Relaxed structures from a DFT study of these cases:
- a regular Si-Si bond with added S near the interface of Si4O5N2 on Si(001)
- a regular Si-Si bond near the interface of Si4O5N2 on Si(001)

They can include metastable forms and reference structures, such as a clean host or a free molecule. Learned potentials proposed many of the starting structures, and made any amorphous part.

A periodic cell (H6N22O54SSi154), relaxed in HSE06:
237
Lattice="11.5491 0 0 0 11.5491 0 -0.5436 -0.5228 28.8671" pbc="T T T"
O 10.912 7.281 0.148
O 0.393 11.348 0.324
O 3.303 11.316 0.342
Si 10.301 11.41 0.515
Si 9.299 3.83 0.582
O 5.159 6.028 0.614
Si 4.942 11.241 0.637
Si 2.201 3.564 0.659
Si 4.575 7.533 0.68
Si 5.192 3.294 0.83
Si 9.473 7.437 0.99
Si 2.275 7.583 1.035
Si 1.846 11.349 1.134
Si 9.566 1.782 1.825
O 5.548 8.07 1.869
Si 1.796 5.522 2.034
Si 9.556 9.567 1.964
Si 5.483 1.459 2.132
Si 5.472 5.237 2.054
Si 1.845 1.829 2.236
Si 9.375 5.513 2.23
Si 5.53 9.661 2.305
Si 1.819 9.421 2.392
Si 7.583 1.718 3.264
Si 11.36 1.858 3.416
Si 7.392 5.605 3.426
Si 11.403 5.556 3.426
Si 7.62 9.649 3.393
Si 3.648 5.561 3.515
Si 11.338 9.451 3.52
Si 3.702 1.724 3.635
Si 3.687 9.568 3.754
Si 7.499 3.647 4.734
Si 7.5 7.609 4.708
Si 7.585 -0.066 4.819
Si 11.358 7.492 4.811
Si 11.365 11.448 4.784
Si 3.702 3.686 4.917
Si 11.382 3.705 4.857
Si 3.698 7.512 4.88
Si 3.644 11.452 5.061
Si 9.411 7.528 6.131
Si 9.479 -0.103 6.192
Si 1.748 3.686 6.234
Si 5.647 3.674 6.213
Si 9.419 3.705 6.154
Si 1.735 7.531 6.187
Si 5.643 7.555 6.186
Si 5.663 11.427 6.225
Si 1.667 -0.112 6.256
Si 9.423 5.629 7.536
Si 1.711 9.473 7.53
Si 9.452 9.473 7.497
Si 1.724 1.787 7.609
Si 5.63 1.774 7.591
Si 9.461 1.805 7.56
Si 1.747 5.628 7.578
Si 5.651 5.626 7.552
Si 5.623 9.48 7.55
Si 3.681 1.762 8.913
Si 7.547 1.782 8.929
Si 3.7 5.635 8.914
Si 7.539 5.63 8.943
Si 11.356 5.634 8.924
Si 3.651 9.496 8.863
Si 7.551 9.479 8.897
Si 11.359 9.486 8.895
Si 11.365 1.79 8.952
Si 3.664 7.599 10.249
Si -0.174 -0.155 10.292
Si 3.663 -0.162 10.264
Si 7.552 -0.15 10.268
Si -0.174 3.703 10.294
Si 3.687 3.682 10.26
Si 7.527 3.695 10.283
Si -0.172 7.59 10.267
Si 7.538 7.574 10.278
Si 5.604 -0.146 11.588
Si 1.772 3.664 11.635
Si 5.598 3.701 11.633
Si 9.445 3.655 11.627
Si 1.75 7.567 11.648
Si 9.469 7.601 11.628
Si 5.587 7.66 11.604
Si 1.76 -0.163 11.662
Si 9.457 -0.146 11.658
Si 9.502 5.619 12.866
Si 5.52 5.707 12.87
Si 5.596 1.739 12.966
Si 1.745 1.753 13.046
Si 9.445 1.757 13.046
Si 1.76 5.595 12.96
Si 9.436 9.506 13.046
Si 5.662 9.568 13.042
Si 1.806 9.479 13.057
Si 7.518 5.785 14.037
Si -0.181 5.431 14.284
Si 3.664 5.7 14.344
Si -0.188 1.684 14.434
Si 7.481 1.721 14.37
Si 3.711 1.776 14.364
Si -0.172 9.426 14.358
Si 3.772 9.542 14.424
Si 7.557 9.644 14.504
Si 7.327 3.86 15.264
Si -0.171 7.39 15.514
Si 7.508 7.562 15.575
Si 3.68 3.732 15.667
Si -0.205 -0.266 15.806
Si 3.723 -0.086 15.807
Si -0.275 3.576 15.844
Si 3.785 7.625 15.781
Si 7.605 -0.003 16.067
Si 9.043 3.853 16.744
H 1.624 1.617 16.834
Si 5.624 4.457 16.781
Si 9.448 7.092 16.774
Si 5.755 6.819 16.938
Si 1.72 7.444 16.859
Si 1.718 0.133 17.031
Si 1.808 3.881 17.061
Si 5.548 -0.024 17.325
N 9.225 5.434 17.386
Si 9.671 -0.045 17.491
O 8.28 2.752 17.771
S 2.308 5.746 17.964
O 1.31 8.468 18.078
O 5.313 10.128 18.213
O 6.029 3.954 18.323
N 5.621 1.353 18.45
N 9.733 7.62 18.418
O 9.451 10.216 18.45
O 2.093 3.124 18.483
O 6.261 6.993 18.492
O 10.243 1.09 18.567
Si 6.879 2.6 18.606
Si 9.618 5.99 18.932
Si 1.808 -0.017 19.419
O 11.014 5.367 19.438
Si 9.364 8.931 19.427
N 3.531 -0.084 19.627
Si 1.734 8.517 19.647
O 3.362 8.7 19.605
Si 4.391 9.958 19.565
Si 4.523 1.323 19.829
Si 7.094 7.075 19.885
N 7.776 8.669 20.018
Si 10.817 1.295 20.094
N 0.99 1.43 20.098
O 7.388 2.319 20.106
Si 1.913 2.936 20.079
N 8.422 5.921 20.123
N 1.154 10.08 20.153
O 1.228 7.166 20.486
N 3.463 2.485 20.671
Si 0.407 5.715 20.707
O 7.551 -0.302 20.819
O 1.328 4.32 20.818
O 10.356 9.033 20.758
O 5.393 9.718 20.808
O 10.116 2.501 20.919
H 6.089 6.863 20.929
O 10.49 -0.013 20.974
Si 6.994 9.75 21.073
Si 7.044 1.186 21.237
Si -0.165 10.222 21.236
N 5.373 1.145 21.359
Si 9.004 5.657 21.719
N 10.757 5.884 21.989
H 2.969 0.424 22.146
Si 3.895 1.557 22.126
O 8.629 4.172 22.236
Si 9.233 2.681 22.287
O 7.971 1.671 22.465
O 8.091 6.71 22.547
O 7.29 9.273 22.605
O 0.459 10.389 22.731
Si 7.215 7.819 23.315
O 5.63 7.427 23.374
O 10.149 2.434 23.586
O 3.956 2.019 23.685
H 1.293 4.778 23.704
Si 10.963 6.175 23.686
O 10.806 7.757 24.054
Si 0.982 10.897 24.204
H 7.068 4.389 24.32
N 0.85 5.464 24.298
O 2.489 -0.063 24.4
O 9.645 5.558 24.427
O 3.225 8.082 24.353
O 0.044 0.564 24.683
Si 4.705 7.505 24.698
Si 3.574 1.022 24.949
N 7.824 7.749 24.916
Si 10.46 1.666 24.968
N 0.877 9.478 25.149
N 7.114 4.951 25.157
Si 8.385 6.09 25.299
Si 10.903 8.747 25.341
O 4.896 0.234 25.446
O 4.61 6.018 25.373
O 9.784 9.903 25.451
O 9.187 0.908 25.617
Si 2.194 8.491 25.559
N 5.372 8.607 25.838
O 10.958 2.782 26.007
Si 1.342 5.539 25.954
Si 7.052 8.822 26.041
N 7.265 10.541 26.044
O 3.041 1.943 26.163
Si 5.743 5.137 26.163
O 1.808 7.062 26.218
Si 8.893 11.002 26.261
O 2.474 4.459 26.375
Si 5.921 -0.099 26.673
O 10.883 7.895 26.706
O 2.957 9.356 26.676
N 5.102 3.671 26.797
N 8.873 6.148 26.924
Si 3.406 3.293 27.017
N 0.004 5.245 27.001
Si 4.452 9.086 27.192
O 6.461 1.286 27.313
Si -0.401 3.615 27.366
O 6.304 6.017 27.417
Si 10.458 6.499 27.414
O 7.458 8.365 27.551
Si 6.075 2.747 27.932
Si 7.636 6.781 27.935
N 5.096 10.521 27.901
O 9.225 11.003 27.852
O 0.724 2.837 28.211
O 4.379 7.885 28.25
O 9.902 3.614 28.36
O 7.441 3.41 28.482
H 1.215 7.294 28.544
N 3.192 3.008 28.734
